Relaxed structures from a DFT study of cod adsorbed on Rh(100)

They can include metastable forms and reference structures, such as a clean host or a free molecule. Learned potentials proposed many of the starting structures, and made any amorphous part.

A slab (C8H12Rh80), relaxed in rev-vdW-DF2 with the first 48 atoms held:
100
Lattice="10.7803 0 0 0 10.7803 0 0 0 25" pbc="T T F"
Rh 0 0 6
Rh 2.695 0 6
Rh 5.39 0 6
Rh 8.085 0 6
Rh 0 2.695 6
Rh 2.695 2.695 6
Rh 5.39 2.695 6
Rh 8.085 2.695 6
Rh 0 5.39 6
Rh 2.695 5.39 6
Rh 5.39 5.39 6
Rh 8.085 5.39 6
Rh 0 8.085 6
Rh 2.695 8.085 6
Rh 5.39 8.085 6
Rh 8.085 8.085 6
Rh 1.347 1.347 7.906
Rh 4.043 1.347 7.906
Rh 6.738 1.347 7.906
Rh 9.433 1.347 7.906
Rh 1.347 4.043 7.906
Rh 4.043 4.043 7.906
Rh 6.738 4.043 7.906
Rh 9.433 4.043 7.906
Rh 1.347 6.738 7.906
Rh 4.043 6.738 7.906
Rh 6.738 6.738 7.906
Rh 9.433 6.738 7.906
Rh 1.347 9.433 7.906
Rh 4.043 9.433 7.906
Rh 6.738 9.433 7.906
Rh 9.433 9.433 7.906
Rh 0 0 9.811
Rh 2.695 0 9.811
Rh 5.39 0 9.811
Rh 8.085 0 9.811
Rh 0 2.695 9.811
Rh 2.695 2.695 9.811
Rh 5.39 2.695 9.811
Rh 8.085 2.695 9.811
Rh 0 5.39 9.811
Rh 2.695 5.39 9.811
Rh 5.39 5.39 9.811
Rh 8.085 5.39 9.811
Rh 0 8.085 9.811
Rh 2.695 8.085 9.811
Rh 5.39 8.085 9.811
Rh 8.085 8.085 9.811
Rh 1.347 1.347 11.733
Rh 6.738 1.347 11.733
Rh 1.346 4.043 11.731
Rh 4.04 4.037 11.739
Rh 6.741 4.048 11.736
Rh 9.433 4.035 11.745
Rh 1.347 6.738 11.724
Rh 4.038 6.739 11.725
Rh 6.738 6.738 11.722
Rh 9.437 6.737 11.725
Rh 1.349 9.432 11.731
Rh 4.043 9.44 11.745
Rh 6.734 9.427 11.736
Rh 9.435 9.438 11.739
Rh 4.047 1.343 11.757
Rh 9.428 1.352 11.757
Rh 5.38 5.405 13.541
Rh 8.097 5.403 13.545
Rh 5.379 8.072 13.545
Rh 8.096 8.07 13.541
Rh 0.016 -0.001 13.559
Rh 0.01 2.696 13.563
Rh 2.679 2.696 13.559
Rh 5.415 2.7 13.582
Rh 8.068 2.696 13.633
Rh 0.004 5.391 13.556
Rh 2.692 5.39 13.555
Rh 0.003 8.085 13.555
Rh 2.691 8.084 13.556
Rh 2.685 10.779 13.563
Rh 5.408 10.778 13.633
Rh 8.06 10.774 13.583
C 5.958 2.955 15.617
H 5.587 4.007 15.616
H 7.888 9.464 15.616
C 7.517 10.516 15.617
C 7.421 2.924 15.677
H 7.82 3.961 15.694
H 5.656 9.51 15.693
C 6.054 10.547 15.677
H 9.448 0.497 16.057
H 4.027 2.193 16.055
C 8.43 0.584 16.479
C 5.045 2.107 16.478
C 5.347 0.614 16.724
C 8.128 2.077 16.724
H 4.381 0.132 16.941
H 9.094 2.559 16.941
H 8.494 0.089 17.471
H 4.979 2.601 17.471
H 5.942 0.52 17.652
H 7.533 2.171 17.652

A slab (C8H12Rh80), relaxed in rev-vdW-DF2 with the first 48 atoms held:
100
Lattice="10.7803 0 0 0 10.7803 0 0 0 25" pbc="T T F"
Rh 0 0 6
Rh 2.695 0 6
Rh 5.39 0 6
Rh 8.085 0 6
Rh 0 2.695 6
Rh 2.695 2.695 6
Rh 5.39 2.695 6
Rh 8.085 2.695 6
Rh 0 5.39 6
Rh 2.695 5.39 6
Rh 5.39 5.39 6
Rh 8.085 5.39 6
Rh 0 8.085 6
Rh 2.695 8.085 6
Rh 5.39 8.085 6
Rh 8.085 8.085 6
Rh 1.347 1.347 7.906
Rh 4.043 1.347 7.906
Rh 6.738 1.347 7.906
Rh 9.433 1.347 7.906
Rh 1.347 4.043 7.906
Rh 4.043 4.043 7.906
Rh 6.738 4.043 7.906
Rh 9.433 4.043 7.906
Rh 1.347 6.738 7.906
Rh 4.043 6.738 7.906
Rh 6.738 6.738 7.906
Rh 9.433 6.738 7.906
Rh 1.347 9.433 7.906
Rh 4.043 9.433 7.906
Rh 6.738 9.433 7.906
Rh 9.433 9.433 7.906
Rh 0 0 9.811
Rh 2.695 0 9.811
Rh 5.39 0 9.811
Rh 8.085 0 9.811
Rh 0 2.695 9.811
Rh 2.695 2.695 9.811
Rh 5.39 2.695 9.811
Rh 8.085 2.695 9.811
Rh 0 5.39 9.811
Rh 2.695 5.39 9.811
Rh 5.39 5.39 9.811
Rh 8.085 5.39 9.811
Rh 0 8.085 9.811
Rh 2.695 8.085 9.811
Rh 5.39 8.085 9.811
Rh 8.085 8.085 9.811
Rh 4.044 1.344 11.723
Rh 1.345 1.35 11.724
Rh 6.736 1.356 11.742
Rh 9.419 1.359 11.745
Rh 4.056 4.034 11.737
Rh 1.334 4.051 11.737
Rh 1.346 6.741 11.724
Rh 4.045 6.735 11.724
Rh 6.752 6.726 11.745
Rh 9.435 6.729 11.741
Rh 1.352 9.433 11.717
Rh 4.038 9.432 11.717
Rh 6.739 9.432 11.722
Rh 9.432 9.433 11.722
Rh 9.419 4.03 11.755
Rh 6.751 4.055 11.755
Rh 2.695 2.695 13.546
Rh 2.696 5.39 13.546
Rh 0.009 8.111 13.542
Rh 5.384 8.097 13.545
Rh 8.083 8.098 13.542
Rh 0.007 10.769 13.545
Rh 5.381 10.754 13.542
Rh 8.087 10.767 13.542
Rh 2.693 -0.001 13.553
Rh 0.022 2.661 13.552
Rh 5.345 2.685 13.591
Rh 0.045 5.401 13.591
Rh 5.368 5.424 13.553
Rh 2.697 8.086 13.553
Rh 8.089 2.687 13.705
Rh 8.082 5.398 13.706
H 5.888 2.117 15.498
C 6.715 2.885 15.547
H 10.725 3.448 15.537
H 5.446 4.633 15.54
C 9.455 5.196 15.547
H 10.283 5.964 15.499
H 7.933 1.152 15.81
C 7.981 2.254 15.779
C 8.189 5.826 15.782
H 8.237 6.929 15.813
C 9.964 3.929 16.212
C 6.207 4.151 16.214
C 9.038 2.813 16.712
C 7.135 5.264 16.715
H 9.703 1.979 16.986
H 6.47 6.098 16.994
H 5.585 3.82 17.07
H 10.586 4.259 17.069
H 8.545 3.121 17.65
H 7.629 4.952 17.651

A slab (C8H12Rh80), relaxed in rev-vdW-DF2 with the first 48 atoms held:
100
Lattice="10.7803 0 0 0 10.7803 0 0 0 25" pbc="T T F"
Rh 0 0 6
Rh 2.695 0 6
Rh 5.39 0 6
Rh 8.085 0 6
Rh 0 2.695 6
Rh 2.695 2.695 6
Rh 5.39 2.695 6
Rh 8.085 2.695 6
Rh 0 5.39 6
Rh 2.695 5.39 6
Rh 5.39 5.39 6
Rh 8.085 5.39 6
Rh 0 8.085 6
Rh 2.695 8.085 6
Rh 5.39 8.085 6
Rh 8.085 8.085 6
Rh 1.347 1.347 7.906
Rh 4.043 1.347 7.906
Rh 6.738 1.347 7.906
Rh 9.433 1.347 7.906
Rh 1.347 4.043 7.906
Rh 4.043 4.043 7.906
Rh 6.738 4.043 7.906
Rh 9.433 4.043 7.906
Rh 1.347 6.738 7.906
Rh 4.043 6.738 7.906
Rh 6.738 6.738 7.906
Rh 9.433 6.738 7.906
Rh 1.347 9.433 7.906
Rh 4.043 9.433 7.906
Rh 6.738 9.433 7.906
Rh 9.433 9.433 7.906
Rh 0 0 9.811
Rh 2.695 0 9.811
Rh 5.39 0 9.811
Rh 8.085 0 9.811
Rh 0 2.695 9.811
Rh 2.695 2.695 9.811
Rh 5.39 2.695 9.811
Rh 8.085 2.695 9.811
Rh 0 5.39 9.811
Rh 2.695 5.39 9.811
Rh 5.39 5.39 9.811
Rh 8.085 5.39 9.811
Rh 0 8.085 9.811
Rh 2.695 8.085 9.811
Rh 5.39 8.085 9.811
Rh 8.085 8.085 9.811
Rh 4.038 1.341 11.744
Rh 6.718 1.327 11.74
Rh 9.427 1.349 11.721
Rh 4.027 4.024 11.729
Rh 6.732 4.036 11.713
Rh 9.425 4.048 11.706
Rh 1.34 4.05 11.713
Rh 4.05 6.73 11.713
Rh 6.745 6.732 11.706
Rh 9.438 6.745 11.713
Rh 1.363 6.756 11.73
Rh 1.352 9.439 11.744
Rh 6.744 9.431 11.721
Rh 9.453 9.453 11.74
Rh 1.367 1.322 11.786
Rh 4.023 9.458 11.786
Rh 5.412 2.719 13.549
Rh 8.075 2.702 13.546
Rh 10.722 2.752 13.516
Rh 2.695 5.39 13.54
Rh 5.397 5.379 13.545
Rh 8.085 5.39 13.543
Rh 10.774 5.402 13.545
Rh 5.449 8.028 13.515
Rh 8.096 8.078 13.546
Rh 10.759 8.061 13.549
Rh 5.44 0.025 13.615
Rh 8.085 0 13.552
Rh 2.713 2.76 13.592
Rh 2.677 8.021 13.593
Rh 10.731 10.755 13.615
Rh 2.696 0 13.984
H 1.773 2.596 15.233
H 3.618 8.185 15.234
H 0.219 0.976 15.277
H 5.173 9.804 15.276
C 2.274 1.566 15.448
C 3.117 9.215 15.449
C 1.25 0.532 15.52
C 4.142 10.249 15.52
H 4.038 2.52 16.151
H 1.354 8.261 16.153
C 3.37 1.71 16.488
C 2.022 9.071 16.489
C 4.195 0.428 16.699
C 1.197 10.353 16.7
H 5.244 0.703 16.883
H 0.149 10.078 16.884
H 2.928 2.052 17.444
H 2.464 8.73 17.445
H 1.543 0.11 17.6
H 3.85 10.671 17.599

A slab (C8H12Rh80), relaxed in rev-vdW-DF2 with the first 48 atoms held:
100
Lattice="10.7803 0 0 0 10.7803 0 0 0 25" pbc="T T F"
Rh 0 0 6
Rh 2.695 0 6
Rh 5.39 0 6
Rh 8.085 0 6
Rh 0 2.695 6
Rh 2.695 2.695 6
Rh 5.39 2.695 6
Rh 8.085 2.695 6
Rh 0 5.39 6
Rh 2.695 5.39 6
Rh 5.39 5.39 6
Rh 8.085 5.39 6
Rh 0 8.085 6
Rh 2.695 8.085 6
Rh 5.39 8.085 6
Rh 8.085 8.085 6
Rh 1.347 1.347 7.906
Rh 4.043 1.347 7.906
Rh 6.738 1.347 7.906
Rh 9.433 1.347 7.906
Rh 1.347 4.043 7.906
Rh 4.043 4.043 7.906
Rh 6.738 4.043 7.906
Rh 9.433 4.043 7.906
Rh 1.347 6.738 7.906
Rh 4.043 6.738 7.906
Rh 6.738 6.738 7.906
Rh 9.433 6.738 7.906
Rh 1.347 9.433 7.906
Rh 4.043 9.433 7.906
Rh 6.738 9.433 7.906
Rh 9.433 9.433 7.906
Rh 0 0 9.811
Rh 2.695 0 9.811
Rh 5.39 0 9.811
Rh 8.085 0 9.811
Rh 0 2.695 9.811
Rh 2.695 2.695 9.811
Rh 5.39 2.695 9.811
Rh 8.085 2.695 9.811
Rh 0 5.39 9.811
Rh 2.695 5.39 9.811
Rh 5.39 5.39 9.811
Rh 8.085 5.39 9.811
Rh 0 8.085 9.811
Rh 2.695 8.085 9.811
Rh 5.39 8.085 9.811
Rh 8.085 8.085 9.811
Rh 1.351 1.348 11.726
Rh 4.054 1.365 11.747
Rh 6.732 1.354 11.742
Rh 9.43 1.352 11.726
Rh 1.346 4.042 11.731
Rh 4.044 4.042 11.748
Rh 9.419 4.045 11.743
Rh 1.342 6.738 11.728
Rh 4.041 6.733 11.738
Rh 6.74 6.741 11.737
Rh 9.431 6.733 11.739
Rh 1.346 9.434 11.721
Rh 4.044 9.436 11.73
Rh 6.736 9.439 11.726
Rh 9.438 9.431 11.719
Rh 6.725 4.027 11.752
Rh 5.392 0.007 13.546
Rh 0.008 2.694 13.547
Rh 2.677 2.687 13.545
Rh 8.102 8.104 13.538
Rh 2.696 10.774 13.55
Rh 8.093 10.768 13.54
Rh -0.001 0.002 13.553
Rh 8.11 2.673 13.565
Rh 2.67 5.403 13.556
Rh 5.392 5.415 13.592
Rh 8.048 5.383 13.628
Rh 10.776 5.387 13.56
Rh 0.003 8.085 13.553
Rh 2.685 8.092 13.55
Rh 5.38 8.109 13.553
Rh 5.386 2.716 13.764
H 5.782 7.05 15.527
H 8.103 2.542 15.578
C 7.246 5.512 15.635
C 5.837 5.933 15.59
H 3.198 4.43 15.669
C 5.979 2.397 15.832
C 4.648 2.89 15.847
H 7.921 6.387 15.758
H 6.019 1.296 15.858
H 3.905 2.079 15.885
C 7.311 2.935 16.295
C 4.031 4.165 16.366
C 7.645 4.401 16.587
C 4.846 5.43 16.63
H 8.74 4.439 16.708
H 4.113 6.235 16.803
H 7.574 2.359 17.206
H 3.51 3.9 17.309
H 7.228 4.656 17.583
H 5.392 5.307 17.585

A slab (C8H12Rh80), relaxed in rev-vdW-DF2 with the first 48 atoms held:
100
Lattice="10.7803 0 0 0 10.7803 0 0 0 25" pbc="T T F"
Rh 0 0 6
Rh 2.695 0 6
Rh 5.39 0 6
Rh 8.085 0 6
Rh 0 2.695 6
Rh 2.695 2.695 6
Rh 5.39 2.695 6
Rh 8.085 2.695 6
Rh 0 5.39 6
Rh 2.695 5.39 6
Rh 5.39 5.39 6
Rh 8.085 5.39 6
Rh 0 8.085 6
Rh 2.695 8.085 6
Rh 5.39 8.085 6
Rh 8.085 8.085 6
Rh 1.347 1.347 7.906
Rh 4.043 1.347 7.906
Rh 6.738 1.347 7.906
Rh 9.433 1.347 7.906
Rh 1.347 4.043 7.906
Rh 4.043 4.043 7.906
Rh 6.738 4.043 7.906
Rh 9.433 4.043 7.906
Rh 1.347 6.738 7.906
Rh 4.043 6.738 7.906
Rh 6.738 6.738 7.906
Rh 9.433 6.738 7.906
Rh 1.347 9.433 7.906
Rh 4.043 9.433 7.906
Rh 6.738 9.433 7.906
Rh 9.433 9.433 7.906
Rh 0 0 9.811
Rh 2.695 0 9.811
Rh 5.39 0 9.811
Rh 8.085 0 9.811
Rh 0 2.695 9.811
Rh 2.695 2.695 9.811
Rh 5.39 2.695 9.811
Rh 8.085 2.695 9.811
Rh 0 5.39 9.811
Rh 2.695 5.39 9.811
Rh 5.39 5.39 9.811
Rh 8.085 5.39 9.811
Rh 0 8.085 9.811
Rh 2.695 8.085 9.811
Rh 5.39 8.085 9.811
Rh 8.085 8.085 9.811
Rh 1.355 1.341 11.713
Rh 4.061 1.363 11.73
Rh 6.744 1.352 11.744
Rh 1.33 4.027 11.73
Rh 4.035 4.05 11.713
Rh 9.427 4.038 11.744
Rh 1.341 6.732 11.713
Rh 4.037 6.745 11.706
Rh 6.736 6.743 11.721
Rh 9.412 6.718 11.74
Rh 1.353 9.425 11.706
Rh 4.049 9.438 11.713
Rh 9.434 9.427 11.721
Rh 6.758 9.452 11.74
Rh 9.408 1.367 11.786
Rh 6.763 4.023 11.786
Rh 2.696 2.695 13.54
Rh 0.024 5.411 13.549
Rh 2.684 5.397 13.545
Rh 5.333 5.448 13.516
Rh 0.007 8.074 13.547
Rh 2.695 8.085 13.543
Rh 5.383 8.096 13.546
Rh 0.057 10.722 13.515
Rh 2.706 10.774 13.545
Rh 5.366 10.759 13.549
Rh 0.064 2.713 13.593
Rh 5.327 2.677 13.592
Rh 8.11 5.44 13.615
Rh 8.085 8.085 13.552
Rh 8.061 10.731 13.615
Rh 8.085 2.695 13.987
H 10.677 1.767 15.234
H 5.495 3.624 15.235
H 9.057 0.215 15.279
H 7.116 5.177 15.277
C 8.612 1.246 15.521
C 9.649 2.269 15.452
C 6.523 3.123 15.453
C 7.56 4.145 15.52
H 5.561 1.367 16.165
H 10.616 4.021 16.167
C 6.377 2.029 16.496
C 9.795 3.361 16.495
C 7.653 1.194 16.701
C 8.52 4.199 16.699
H 7.371 0.146 16.879
H 8.804 5.246 16.875
H 6.045 2.476 17.454
H 10.123 2.913 17.453
H 8.196 1.53 17.603
H 7.979 3.866 17.602
